Within rev-vdW-DF2, W3MoS12 in P4, #75 is found to have a formation energy of -0.42 eV/atom.
In2Ga3AlSb2As4 in Cm was studied in PBEsol, where its formation energy equals -0.20 eV/atom.